Compound, Symmetry, System, Theory, Remark, Result
amorphous HfSiO4 with one added Ti atom, -, "net charge +1, Fermi energy at midgap, cell average over ground-state sites", DD-PBE0 on r²SCAN geometries, not checked against measurements; a learned potential made the glass; charge or spin leaves the guest in some cells, solution energy referenced to the isolated Ti atom -4.98 eV
molybdenum monocarbide (MoC), P-6m2, La at the Mo position, r²SCAN, not checked against measurements, solution energy of La relative to bulk La and bulk Mo 6.13 eV